Calculated properties

At the DFT (PBEsol) level, monoclinic ordered PbMgSe<sub>0.5</sub>S<sub>0.5</sub>Te (space group Pm, no. 6) shows a min. optical phonon freq. at Γ (imag. as negative) of 36.78 cm^-1.